First-principles data

crystal & symmetry & case & functional & remark & result \\
\hline
B-doped wurtzite AlN with B on 4.17% of cation sites & - & (0001) film with ε$_{xx}$ = ε$_{yy}$ = -1% in the film plane, one Al$_{46}$B$_{2}$N$_{48}$ SQS supercell, all dipoles reversed together via the layered hexagonal structure & DFT-LDA & - & spontaneous polarization (half the charge switched along c) 143.2 μC/cm² \\
HfF$_{4}$ on O-terminated TiN(111), with a full O layer occupying the next N layer's sites & - & coverage 1.08 per nm², reacted: split into HfF3 (on O and Ti) and F (on Ti), 1 Hf-F bond opened & rev-vdW-DF2 & not checked against measurements; an idealized termination; other products may be lower & reactive adsorption energy from the gas (negative if exothermic) -1.38 eV \\
underdense amorphous InGaZnO$_{4}$ of density 5.24 g/cm³ & - & Ga atom (bonded to 4 O at 1.82 to 1.89 Å), defect-free, melt-quenched sample 8 & LAK on r2SCAN geometries & such values missed their lab check; a learned potential made the glass & quadrupole coupling C_Q of ⁷¹Ga 11.4 MHz \\
amorphous 4:2:3 indium-gallium-zinc oxide & - & O atom (bonded to 3 In and 1 Zn; 2.73 Å from the defect) at an O vacancy holding one H (charge -1; as H on metal; the missing O was bonded to 2 In and 1 Ga; nearest metals In at 1.9 Å, In at 2.1 Å, Ga at 2.9 Å, In at 3.1 Å and Ga at 3.2 Å) & LAK on r2SCAN geometries & such values missed their lab check; a learned potential made the glass; it may ionize in a larger cell; metals trap two of the electrons, and in HSE06 such forms are almost never as stable as charge +1; includes a lasting rearrangement of the glass; the sign means little, as η is near 1 & quadrupole coupling C_Q of ¹⁷O -2.09 MHz \\
dissociative electron attachment to gas-phase HfF$_{4}$(OH$_{2}$) yielding F⁻ and HfF$_{3}$(OH$_{2}$) & - & - & B2GP-PLYP-D3(BJ)//ωB97X-D3(BJ) & not checked against measurements & thermochemical threshold energy at 0 K 3.62 eV \\
cubic Cu & Fm$\bar{3}$m & interstitial N paired with Ag substituting for Cu, 108 atoms in the defect-free supercell & PBEsol on rescaled r2SCAN geometries & not checked against measurements & binding energy (of the most stable configuration found, positive if they attract) 0.087 eV \\
beta-Si$_{3}$N$_{4}$ (0001) surface, 6.0 NH$_{2}$/nm² + 6.0 NH/nm² & - & reaction N-SiCl3* + H → N-SiCl2* + HCl (ligand's removal by a hydrogen atom; following N-H* + SiCl4 → N-SiCl3* + HCl; the grafted Si is bonded to one NH of the surface), periodic surface cell, 1.50 nm² & transition-state theory on ωB97M-V//r2SCAN+rVV10 with a CCSD(T) cluster correction & not checked against measurements; a lower path may exist & log10 of the rate of crossing the barrier in s⁻¹ (from the gas at 1 Torr, per free site, 100 °C) -6.9; log10 of the rate of crossing the barrier in s⁻¹ (from the gas at 1 Torr, per free site, 200 °C) -4.3; log10 of the rate of crossing the barrier in s⁻¹ (from the gas at 1 Torr, per free site, 300 °C) -2.6; log10 of the rate of crossing the barrier in s⁻¹ (from the gas at 1 Torr, per free site, 400 °C) -1.4 \\
reaction Al(CH3CH(CH2)CH3)2(Cp)* → Al(CH3CH(CH2)CH3)(Cp)* + CH3CH(CH2)CH3* on Al-terminated γ-TiAl(110) & - & - & harmonic transition-state theory on RPBE//rev-vdW-DF2 & the saddle has no imaginary mode on a rigid slab; the reactant is unbound in this method, so this means little & log10 of the forward rate constant in s⁻¹ (200 °C) 11.8; log10 of the forward rate constant in s⁻¹ (300 °C) 11.9; log10 of the forward rate constant in s⁻¹ (400 °C) 12.0 \\
bixbyite In$_{2}$O$_{3}$ & - & native O interstitial (O$_{i}$), net spin moment: 0 μB for charge +2, 1 μB for charge +1, metastable defect configuration for charge +2 & HISS & a lower electronic state was found; one vibration describes it poorly; from an extrapolated curve; such values missed their lab check & Huang Rhys factor (charge +1, from the geometry of charge +2) 120 \\
cubic Mo & Im$\bar{3}$m & interstitial O paired with Al substituting for Mo, supercell of 108 sites, pair distance 2.57 Å, 2 shared host neighbours, O with 5 neighbouring Mo & RPBE on rescaled r2SCAN geometries & not checked against measurements; the interaction reaches far, so further shells and periodic images may matter & binding energy (positive if they attract) 0.258 eV \\
m-HfO$_{2}$ & - & Sn on the Hf site (Sn$_{Hf}$), -2 charge state, 1 × 10²⁰ defects per cm³, excluding scattering by free carriers, isotropic average & PBEsol (partly with r2SCAN force constants) + T-matrix and Boltzmann transport & the same calculation in r2SCAN missed its lab check on dopants that give free carriers; the defect's scattering is probably a little low; the host's anharmonic force constants fit less well than usual & lattice thermal conductivity at 300 K (free paths limited by boundaries to 20 nm) 4.72 W/(m K); lattice thermal conductivity at 300 K (free paths limited by boundaries to 100 nm) 7.12 W/(m K); lattice thermal conductivity at 300 K (free paths limited by boundaries to 1000 nm) 9.79 W/(m K) \\
CrB-type VB & - & - & r2SCAN + SOC & not checked against measurements & product ρλ of resistivity and mean free path (constant mean free path, along a) 18.1 ×10⁻¹⁶ Ω m²; product ρλ of resistivity and mean free path (constant mean free path, along b) 12.0 ×10⁻¹⁶ Ω m²; product ρλ of resistivity and mean free path (constant mean free path, along c) 11.9 ×10⁻¹⁶ Ω m²; product ρλ of resistivity and mean free path (constant mean free path, averaged over directions) 13.5 ×10⁻¹⁶ Ω m² \\
wurtzite AlN with Lu on 16.7% of the cation sites & - & stress-free, one quasi-random Al40Lu8N48 cell & hybrid DFT (HSE06) & this method missed its lab check & theoretical band gap (counting any defect levels) 4.88 eV \\
Y silicate Y-O bond cleavage by HF (Y(OH)$_{2}$(H$_{2}$O)-OSi(OH)$_{3}$ cluster, water as solvent) & - & +3 explicit H₂O, c(etchant) = 1 mol/L, metal first coordinates the entering group, alternative to the most favorable path found & r2SCAN-D4/SMD//B3LYP-D4 & this method missed its lab check; the metal has fewer neighbors than in many solids, so may react far more easily than its film; the metal may hold too few waters; ωB97M-V's barriers on metals are below measured ones; forms with a further bridge, which can be much lower, were left out & Gibbs energy barrier at 25 °C (largest rise from the reactants or any minimum reached first) 45.7 kJ/mol \\
hydroxylated wurtzite ZnO(0001), with 5.6 bridging OH per nm² & - & surface Zn atom (bonded to 3 O, and to N of the adsorbate; 1.2 Å below the adsorbate-free surface's top heavy atom) beside the adsorbed product of the step O-H* + Sn(NMe2)4 → O-Sn(NMe2)3* + HNMe2, coverage 0.92 per nm² & HSE06 ΔSCF on r2SCAN+rVV10 geometries & its lab check passed, but had no case like this; the slab has an unscreened polarization field; the slab's own field lowers the top's lines by roughly 0.2 eV against the substrate's; its calibration, in a metal, may not carry over; the product may have lower forms & core-level Zn 2p3/2 binding energy (from the vacuum level of the adsorbate-free surface, calibrated to one measured line) 1024.29 eV \\
α-cristobalite SiO2(101) with 4.9 single silanols per nm² & - & recoil ejection of Si(OH) from the surface, kick along the outward normal to the group Si(OH) as a whole, which has 3 Si-O bonds to the surface and whose Si lies 1.59 Å below the highest atom, 1.63 nm² cell at 0 K, one trajectory after a recoil of 25.19 eV & r2SCAN molecular dynamics & - & largest displacement in the slab (as the Si(OH) comes clear) 2.21 Å \\
diamond cubic Si & Fd$\bar{3}$m & Ir at an interstitial site (Ir$_{i}$), M$_{tot}$ = 1 μ_B at q = 0, M$_{tot}$ = 0 μ_B at q = -1 & hybrid DFT (HSE06) & from an extrapolated curve; such barriers missed their lab check, and real ones can be far lower & classical capture barrier from the configuration-coordinate curves (hole capture at charge -1) 0.37 eV \\
tetragonal Al$_{3}$Nb & I4/mmm & Al randomly substituted for Nb, D0_22 phase, defects on 48% of Nb sites, or 12.0 per 100 total sites & DFT (PBEsol) & a cell changed shape, which a film might not allow & typical distance from Nb to the nearest Nb 3.84 Å; typical distance from Nb to the nearest Al 2.74 Å; typical distance from Al to the nearest Al 2.76 Å \\
isolated Kr⁰–Hf⁰ atom pair & - & lowest-energy electronic solution found, vs. two non-interacting atoms & scalar-relativistic LDA & not checked against measurements; lacks spin-orbit coupling, which matters here & interaction energy (1.1 Å apart) 138.7 eV; interaction energy (1.2 Å apart) 92.04 eV; interaction energy (1.3 Å apart) 61.34 eV; interaction energy (1.4 Å apart) 41.32 eV; interaction energy (1.5 Å apart) 28.00 eV; interaction energy (1.6 Å apart) 19.01 eV \\
CsAuCl3 & Pm-3m & r2SCAN structure & HSE06 + Boltzmann transport with a constant mean free path & the same calculation in r2SCAN missed its lab check; without dispersion, so weakly bound layers or chains may lie too far apart & apparent carrier density from the size of the mean Hall coefficient at 295 K 1.26 ×10²² cm⁻³; Hall mobility at 295 K per nm of mean free path 1.61 cm²/(V s) \\
isolated F⁰–Se⁰ atom pair & - & lowest-energy electronic solution found, vs. two non-interacting atoms & scalar-relativistic ωB97M-V & not checked against measurements & interaction energy (1 Å apart) 39.07 eV; interaction energy (1.1 Å apart) 20.33 eV; interaction energy (1.2 Å apart) 9.470 eV; interaction energy (1.3 Å apart) 3.227 eV; interaction energy (1.4 Å apart) -0.296 eV; interaction energy (1.5 Å apart) -2.198 eV \\
gaseous Hf(NMe2)3(OH)⁺ & - & doublet, cation of: tris(dimethylamido)(hydroxo)hafnium & ωB97X-D3(BJ) & - & Hirshfeld charge on the Hf atom 0.80 e; least positive Hirshfeld charge on one dimethylamido ligand -0.04 e; most positive Hirshfeld charge on one dimethylamido ligand 0.41 e; Hirshfeld charge on the hydroxo ligand -0.18 e; Hirshfeld spin population on the Hf atom -0.01; lowest Hirshfeld spin population on one dimethylamido ligand 0.01 \\
the reaction SiH2N(CH3)2* → N(CH3)2* + SiH2* on Si-terminated HfSi(210) (axes b < c < a) & - & - & harmonic transition-state theory on r2SCAN+rVV10//rev-vdW-DF2 & the same calculation in rev-vdW-DF2 missed its lab check on barriers & log10 of the forward rate constant in s⁻¹ (200 °C) 3.2; log10 of the forward rate constant in s⁻¹ (300 °C) 5.1; log10 of the forward rate constant in s⁻¹ (400 °C) 6.4; log10 of the backward rate constant in s⁻¹ (300 °C, per site at unit coverages) 7.8 \\
gas-phase reaction RuCp(dmpd) + NH3 → Ru(dmpd)(NH2) + CpH & - & dmpd: 2,4-dimethylpentadienyl & transition-state theory on ωB97M(2)//PBE0-D3(BJ) & not checked against measurements; the saddle lies below the separated products; the barrier from the reactants' complex may be much higher & log10 of the rate per molecule in s⁻¹ under 100 Pa of the co-reactant (200 °C) -20.7; log10 of the rate per molecule in s⁻¹ under 100 Pa of the co-reactant (300 °C) -16.4; log10 of the rate per molecule in s⁻¹ under 100 Pa of the co-reactant (400 °C) -13.7 \\